Simulation summary

Hf2SrBaO6 (Fm-3m, no. 225); HSE06 hybrid DFT; theoretical smallest direct gap 5.268 eV